compound	space group	method	result
trigonal LiInSnF6	P-31c	r2SCAN meta-GGA	calculated direct band gap 3.87 eV; calculated E_g (with SOC) 3.53 eV
monoclinic CaLaF5	C2/c	r2SCAN meta-GGA	theoretical density 4.60 g/cm³